Nb4FeSi in P4/mcc, No. 124 by DFT (r2SCAN) -> G 99 GPa, Young modulus 252 GPa
AlB2-type thorium disilicide by DFT (r2SCAN) -> G 51 GPa, Young modulus 133 GPa
NaAg2SbO4 in P4_122, No. 91 by DFT (r2SCAN) -> G 32.3 GPa, Young modulus 85.4 GPa
ZrVTc in Imma, No. 74 by DFT (r2SCAN) -> G 59 GPa, Young modulus 159 GPa
InAsSe in P3m1, No. 156 by DFT (r2SCAN) -> G 13 GPa, Young modulus 32 GPa
W2CuAl5 in P-4m2, No. 115 by DFT-PBEsol -> G 110 GPa, Young modulus 271 GPa
K3GdI3Cl3 in R3, No. 146 by r2SCAN+rVV10 -> G 4 GPa, Young modulus 12 GPa
RbBaPS4 in Pnma, No. 62 by r2SCAN+rVV10 -> G 11 GPa, Young modulus 30 GPa
Ag8PdIn7Te8Se8 in C2 by r2SCAN+rVV10 -> G 11 GPa, Young modulus 31 GPa
In2V2O7 in C2/m, No. 12 by r2SCAN+U+rVV10 -> G 48 GPa, Young modulus 130 GPa
ZrCu4Ag in F-43m, No. 216 by DFT (r2SCAN) -> G 69 GPa, Young modulus 180 GPa
Ni8GaAs2 in Immm, No. 71 by r2SCAN+rVV10 -> G 71 GPa, Young modulus 190 GPa